compound  symmetry  method  theoretical energy gap [eV]
TiZn2Se2S2  No. 42  HISS  2.3